First-principles data

Q: What does transition-state theory on r2SCAN+rVV10 give for the etch step (*O)SiF3 + HCl(g) → *OH + SiClF3(g) (HCl breaking the last Si-O back bond; once the site has reacted with 2 HF) on amorphous SiO2 surface with 4.1 fluorine atoms per square nanometer (at the Si that starts bonded to F at 1.56, F at 1.57, F at 1.57 and O at 1.60 Å, whose 1.60 Å bond breaks, 1.45 nm² cell) (remark: this method missed its lab check on barriers; one patch of a glass that a learned potential made; one site of one small amorphous model; the surface is metastable, as it has a lower form)?
A: The common logarithm of the rate in s⁻¹ per empty site for crossing the barrier from the gas at 1 Torr and 25 °C is -16.0, the common logarithm of the rate in s⁻¹ per empty site for crossing the barrier from the gas at 1 Torr and 250 °C is -8.3, the common logarithm of the rate in s⁻¹ per empty site for crossing the barrier from the gas at 1 Torr and 600 °C is -4.1, the log₁₀ of the surface reaction rate constant k (s⁻¹) from the adsorbed state at 25 °C is -9.7 and the log₁₀ of the surface reaction rate constant k (s⁻¹) from the adsorbed state at 250 °C is -0.5.